With revPBE+D3, we obtain for a (110) thin film of Si2N2O (roughly 14 Å in thickness, outermost N sites occupied by P) an ionization potential (IP) of 5.75 eV. Calculations on a neutral oxygen vacancy in AuCuO (space group Cmme) (supercell size: 24 atoms) with PBEsol yield an average nearest-neighbor outward relaxation at the defect site of -0.350 angstrom and a largest atomic shift in the host crystal of 0.424 angstrom. With PBEsol, we obtain for a neutral silicon vacancy (site 2 of 2) in SnSi3O8 (space group Cmmm) (supercell size: 24 atoms) (remark: doubtful: the cell isn't fully relaxed) a calculated largest E_g near the Fermi energy of 3.580 eV and a calculated HOMO-LUMO energy gap ΔE_HL of 0.000 eV. With PBEsol, we obtain for RhPb2(101) surface (space group I4/mcm) (8.9 Å thick film) a density of states within about 0.2 eV of the Fermi energy of 0.612 states/eV per atom. Calculations on Zn3Pb (space group Pm-3m) with RPBE yield a cell volume per atom of 20.2 Å³ per atom. With PBE, we obtain for a neutral indium vacancy in InN (biaxially strained by -1.5% in the (0001) plane, cell of 36 atoms) (remark: doubtful: the moment doesn't fit the electron count, so bands are partly filled on this k-mesh) a calculated HOMO-LUMO energy gap ΔE_HL of 0.000 eV. With HSE06@PBE, we obtain for MgZnO2 (space group P3m1) a calculated VBM–CBM gap of 3.47 eV. In experiments on Mg0.5Zn0.5O (alloy), the band gap is 4.5 eV (film). Calculations on a neutral tin vacancy in SnSi3Ge4 (space group P-43m) (32-atom simulation cell, with respect to the elemental phases) with MS2 (remark: doubtful: it includes the strain energy of another functional's geometry) yield an E_f of 2.97 eV. Calculations on a freestanding sheet of MoSTe with r2SCAN yield a hole effective mass m_h* harmonically averaged over directions of 3.583 m0. Calculations on a neutral selenium-on-nickel antisite in ullmannite-type NiSbSe (supercell size: 24 atoms) with PBE yield a density of states within about 0.4 eV of the Fermi energy of 0.446 states/eV per atom. With PBEsol, we obtain for TaNb2VO8 (space group C222) a net spin moment of 0.18 μB per atom. Calculations on In2GaAlP4 (space group Cm) with PET-MAD-S 1.6 (machine-learned potential) yield an E_form of -0.49 eV per atom.